compound	system	theory	remark	O 1s binding energy shift without final-state effects, relative to the O average in the defect-free film [eV]	initial-state contribution to the O 1s binding energy shift, referenced to the same atom with no defect present [eV]
glassy InGaZnO$_{4}$	O atom (bonded to 1 In and 3 Zn; 2.77 Å from the defect) at an O vacancy holding two H (charge 0; as one H on metal and a hydroxyl; the missing O was bonded to 3 In; nearest metals In at 2.0 Å, In at 2.1 Å, In at 2.3 Å, Zn at 3.0 Å and Zn at 3.2 Å)	r2SCAN	not checked against measurements; a learned potential made the glass; it may ionize in a larger cell; includes a lasting rearrangement of the glass; with the core hole its sign may differ	0.04	-0.16